DFT results

With WC, we obtain for cubic Na4I3F (space group Pm-3m, No. 221) (remark: doubtful: it includes the strain energy of another functional's geometry) an E_mix (ref. NaI and NaF, both Fm-3m) of 189.4 meV/atom.